DFT results

* SrMgCu2Zn2(11-20) slab (space group No. 164), 8.6 Å film: r²SCAN mean distance to the nearest neighbour 2.631 Å, distance between the film's outermost nuclei 6.473 Å, shortest distance between two atoms 2.414 Å
* Sc3Co2Zn (space group P4/mmm), (101) surface, 8.9 Å film: r²SCAN mean distance to the nearest neighbour 2.613 Å, distance between the film's outermost nuclei 7.596 Å, shortest distance between two atoms 2.438 Å
* ThFe2Ge2(101) slab (space group No. 139), 3.8 Å film: r²SCAN mean distance to the nearest neighbour 2.491 Å, distance between the film's outermost nuclei 3.037 Å, shortest distance between two atoms 2.400 Å
* Sc2TiAs3(110) slab (space group No. 139), 8.0 Å film: r²SCAN mean distance to the nearest neighbour 2.607 Å, distance between the film's outermost nuclei 5.686 Å, shortest distance between two atoms 2.431 Å